Formula  Space group  Functional  Shear modulus of elasticity [GPa]  Young modulus [GPa]
rhombohedral TlSbTe2  R-3m  DFT (r2SCAN)  20  50
orthorhombic VTiSi4  F222  DFT (r2SCAN)  135  318
orthorhombic AlScMg12Li2O16  Pmmm  r²SCAN+rVV10  127  303
cubic SnAuLa  F-43m  DFT (r2SCAN)  30  80